First-principles data

(100) tetragonal Co<sub>3</sub>Fe surface [I4/mmm], 5.2 Å slab
functional: LDA
density of states within about 0.2 eV of the Fermi energy: 1.246 states/eV per atom
DOS spin polarization near E<sub>F</sub>: -61.89 %
largest single-site spin moment (m<sub>max</sub>): 2.705 μ_B

tetragonal Au<sub>3</sub>Hf<sub>2</sub> [I4/mmm]
functional: GAM
density of states within about 0.2 eV of the Fermi energy: 0.843 states/eV per atom

(110) tetragonal AuNbRh surface [I4mm], 4.7 Å slab
functional: HSE06
density of states within about 0.2 eV of the Fermi energy: 0.540 states/eV per atom

(010) monoclinic AgAu<sub>6</sub>In<sub>3</sub> surface [P2<sub>1</sub>/m], 4.6 Å slab
functional: HSE06
density of states within about 0.2 eV of the Fermi energy: 0.261 states/eV per atom

Zr2ZnN [Cmcm], (001) surface, 6.6 Å film
functional: r2SCAN+SOC
density of states within about 0.2 eV of the Fermi energy: 0.582 states/eV per atom

(10-10) hexagonal Mn<sub>3</sub>SiTa<sub>2</sub> surface [P6<sub>3</sub>/mmc], 4.2 Å slab
functional: HSE06
density of states within about 0.2 eV of the Fermi energy: 0.495 states/eV per atom
DOS spin polarization near E<sub>F</sub>: 5.85 %
largest single-site spin moment (m<sub>max</sub>): 3.930 μ_B

FeIrCo4 [Pmmm], (110) surface, 4.1 Å film
functional: PBEsol
remark: not the ground state
density of states within about 0.2 eV of the Fermi energy: 1.283 states/eV per atom
DOS spin polarization near E<sub>F</sub>: -13.66 %
largest single-site spin moment (m<sub>max</sub>): 2.632 μ_B

(110) monoclinic CoSc<sub>5</sub> surface [C2/m], 12.4 Å slab
functional: PBEsol
density of states within about 0.2 eV of the Fermi energy: 1.435 states/eV per atom

NaNiO2 [Pmmn]
functional: HSE06
density of states within about 0.2 eV of the Fermi energy: 0.158 states/eV per atom

(110) tetragonal ordered Hf<sub>0.5</sub>Zr<sub>0.5</sub>Ga surface [I4<sub>1</sub>md], 6.8 Å slab
functional: HISS
density of states within about 0.2 eV of the Fermi energy: 0.588 states/eV per atom

HfTiNbSn, (110) film, about 12 Å thick, with Pb for the outermost Sn
functional: HSE06
density of states within about 0.2 eV of the Fermi energy: 0.656 states/eV per atom

tetragonal Co<sub>3</sub>Si [I4/mmm]
functional: optB86b-vdW
density of states within about 0.2 eV of the Fermi energy: 1.288 states/eV per atom
average Fermi velocity: 1.968 10⁵ m/s
DOS spin polarization near E<sub>F</sub>: -23.58 %
largest single-site spin moment (m<sub>max</sub>): 1.155 μ_B

hexagonal AlC<sub>2</sub>SnTi<sub>4</sub> [P-6m2]
functional: HSE12s
density of states within about 0.2 eV of the Fermi energy: 0.283 states/eV per atom

tetragonal CoHfRuSc [P4mm]
functional: PBEsol
density of states within about 0.2 eV of the Fermi energy: 0.398 states/eV per atom
average Fermi velocity: 3.765 10⁵ m/s
DOS spin polarization near E<sub>F</sub>: -3.11 %
VRH shear modulus G: 77.62 GPa
Hill-averaged Young's modulus: 201.0 GPa
single-crystal elastic constant C11: 301.9 GPa

(10-10) hexagonal GaMg<sub>2</sub> surface [P-62m], 20.1 Å slab
functional: v2-sregTM
density of states within about 0.2 eV of the Fermi energy: 0.318 states/eV per atom

(0001) Sm-type Li surface, 14.9 Å slab
functional: HSE06
density of states within about 0.2 eV of the Fermi energy: 0.429 states/eV per atom

(10-10) trigonal NiRh<sub>2</sub>Zn<sub>3</sub> surface [P-3m1], 7.2 Å slab
functional: r2SCAN+rVV10
density of states within about 0.2 eV of the Fermi energy: 0.816 states/eV per atom

hexagonal Ni<sub>2</sub>RhSc<sub>3</sub>Sn<sub>3</sub> [P-62m]
functional: r2SCAN+rVV10
density of states within about 0.2 eV of the Fermi energy: 0.364 states/eV per atom

(10-10) hexagonal Sc<sub>6</sub>Te<sub>2</sub>Zn surface [P-62m], 6.7 Å slab
functional: LDA
density of states within about 0.2 eV of the Fermi energy: 1.417 states/eV per atom

(311) face-centered cubic Ir surface, 10.4 Å slab
functional: HSE03
density of states within about 0.2 eV of the Fermi energy: 0.880 states/eV per atom

Ag<sub>3</sub>Al, (11-20) film, about 9 Å thick, with gold in place of the outermost silver
functional: r²SCAN
density of states within about 0.2 eV of the Fermi energy: 0.284 states/eV per atom

(11-20) rhombohedral BaPtSiSr surface [R3m], 6.4 Å slab
functional: PBEsol
density of states within about 0.2 eV of the Fermi energy: 1.036 states/eV per atom

(001) monoclinic Au<sub>2</sub>Zn<sub>4</sub>Zr<sub>3</sub> surface [C2/m], 21.0 Å slab
functional: r²SCAN
density of states within about 0.2 eV of the Fermi energy: 0.677 states/eV per atom

(101) tetragonal FeTi<sub>2</sub> surface [I4/mmm], 8.4 Å slab
functional: PBEsol
density of states within about 0.2 eV of the Fermi energy: 0.926 states/eV per atom